Simulation summary

[r2SCAN with HSE06 band edges] AgCd2AlS4 (I-42m), Dy replacing Cd, Δμ at the growth limit of lowest defect ΔH_f: ΔE_f(q = +1) with the Fermi energy at the VBM = -0.37 eV, ΔE_f(q = 0) with the Fermi energy at the VBM = 2.06 eV